Q: What does hybrid DFT (HSE06) give for NaAcS2 (space group R-3m)?
A: The cell volume per atom is 27.4 A^3/atom.

Task: estimate the DFT (r2SCAN) result for SrSnN2 (space group R-3m, rhombohedral).
Answer: cell volume per atom 14.5 A^3/atom